{"formula": "Ga4Ti7O16", "sg": "R-3m", "case": "u: 4.6, double counting: fixed, kelvin: 600", "xc": "r2SCAN+DMFT at 600 K with U = 4.6 eV and a fixed double counting, paramagnetic", "gap in the paramagnetic DMFT spectral function [eV]": 0.0}
{"formula": "TaCo2Zn", "sg": "Fm-3m", "case": "double counting: fixed, kelvin: 600", "xc": "r2SCAN+DMFT at 600 K with a fixed double counting, paramagnetic", "gap in the paramagnetic DMFT spectral function [eV]": 0.0}
{"formula": "TiFeCo2", "sg": "P4/mmm", "case": "double counting: fixed, kelvin: 600", "xc": "r2SCAN+DMFT at 600 K with a fixed double counting, paramagnetic", "gap in the paramagnetic DMFT spectral function [eV]": 0.0, "largest long-time local moment (z component, paramagnetic DMFT) [μ_B]": 2.42, "largest DMFT instantaneous local moment m_inst along the spin quantisation axis [μ_B]": 2.68}
{"formula": "Sr2NiNbO6", "sg": "I4/m", "case": "double counting: following, kelvin: 600", "xc": "r2SCAN+DMFT at 600 K, paramagnetic", "gap in the paramagnetic DMFT spectral function [eV]": 0.0, "largest long-time local moment (z component, paramagnetic DMFT) [μ_B]": 0.91, "largest DMFT instantaneous local moment m_inst along the spin quantisation axis [μ_B]": 1.32}